Computed values

Q: What does HSE06 hybrid DFT give for Ga2SbTe4 (I4/m)?
A: The elastic tensor component C33 is 57.48 GPa, the elastic tensor component C44 is 7.36 GPa, the νH is 0.205, the speed of sound (longitudinal, polycrystalline) is 2.274 km s⁻¹, the S-wave velocity of the polycrystalline material is 1.385 km s⁻¹ and the elastic Debye temperature θD is 142.8 K.

Q: What does DFT (PBEsol) give for GaAlNAs (P-4m2)?
A: The elastic tensor component C33 is 149.1 GPa, the elastic tensor component C44 is 70.14 GPa, the νH is 0.301, the empirically estimated Vickers hardness is 7.572 GPa, the speed of sound (longitudinal, polycrystalline) is 6.047 km s⁻¹ and the S-wave velocity of the polycrystalline material is 3.225 km s⁻¹.

Task: estimate the DFT (PBEsol) result for Ta4GaGeC2 (P-6m2).
Answer: elastic tensor component C33 306.1 GPa, elastic tensor component C44 172.7 GPa, νH 0.284, speed of sound (longitudinal, polycrystalline) 5.214 km s⁻¹, S-wave velocity of the polycrystalline material 2.862 km s⁻¹ and elastic Debye temperature θD 394.5 K

Task: estimate the DFT (PBEsol) result for TaVSi2Sb2 (P4mm).
Answer: elastic tensor component C33 270.8 GPa, elastic tensor component C44 119.7 GPa, νH 0.198, speed of sound (longitudinal, polycrystalline) 5.820 km s⁻¹, S-wave velocity of the polycrystalline material 3.572 km s⁻¹ and elastic Debye temperature θD 457.0 K

Task: estimate the DFT (PBEsol) result for YGaF6 (R-3).
Answer: elastic tensor component C33 53.17 GPa, elastic tensor component C44 22.07 GPa, νH -0.131, S-wave velocity of the polycrystalline material 2.358 km s⁻¹ and elastic Debye temperature θD 298.6 K

Q: What does DFT (PBEsol) give for CaTiPt2Al (I-4m2)?
A: The elastic tensor component C33 is 198.9 GPa, the elastic tensor component C44 is 34.82 GPa, the νH is 0.377, the speed of sound (longitudinal, polycrystalline) is 4.266 km s⁻¹, the S-wave velocity of the polycrystalline material is 1.896 km s⁻¹ and the elastic Debye temperature θD is 239.1 K.

Task: estimate the DFT (PBEsol) result for KPdO6Br (P312).
Answer: elastic tensor component C33 55.33 GPa, elastic tensor component C44 15.19 GPa, νH 0.290, speed of sound (longitudinal, polycrystalline) 4.904 km s⁻¹, S-wave velocity of the polycrystalline material 2.666 km s⁻¹ and elastic Debye temperature θD 363.2 K

Q: What does DFT (PBEsol) give for CaSc2ZrO6 (R-3)?
A: The elastic tensor component C33 is 127.3 GPa, the elastic tensor component C44 is 36.26 GPa, the νH is 0.260, the speed of sound (longitudinal, polycrystalline) is 7.086 km s⁻¹, the S-wave velocity of the polycrystalline material is 4.034 km s⁻¹ and the elastic Debye temperature θD is 555.6 K.

Q: What does DFT (PBEsol) give for Mg3Ir2RhGa3 (P-62m)?
A: The elastic tensor component C33 is 174.4 GPa, the elastic tensor component C44 is 55.16 GPa, the νH is 0.312, the speed of sound (longitudinal, polycrystalline) is 4.763 km s⁻¹, the S-wave velocity of the polycrystalline material is 2.491 km s⁻¹ and the elastic Debye temperature θD is 334.0 K.

Task: estimate the DFT (PBEsol) result for Ta2W2Al (I4/mmm).
Answer: elastic tensor component C33 338.4 GPa, elastic tensor component C44 101.4 GPa, νH 0.321, speed of sound (longitudinal, polycrystalline) 4.699 km s⁻¹, S-wave velocity of the polycrystalline material 2.410 km s⁻¹ and elastic Debye temperature θD 316.7 K

Task: estimate the DFT (PBEsol) result for Sr2IrGaN (P4/mmm).
Answer: elastic tensor component C33 353.8 GPa, elastic tensor component C44 34.41 GPa, ħω_p (directional average) 5.217 eV, Drude ħω_p (ab-plane component) 4.812 eV, intraband plasma energy for polarisation parallel to the c axis 5.945 eV and directionally averaged resistivity–mean free path product 11.68 10⁻¹⁶ Ω m²

Q: What does DFT (PBEsol) give for potassium diiodoaurate (KAuI2) (P63/mmc)?
A: The elastic tensor component C33 is 19.15 GPa, the elastic tensor component C44 is 0.52 GPa, the νH is 0.428, the speed of sound (longitudinal, polycrystalline) is 1.540 km s⁻¹, the S-wave velocity of the polycrystalline material is 0.545 km s⁻¹ and the elastic Debye temperature θD is 48.71 K.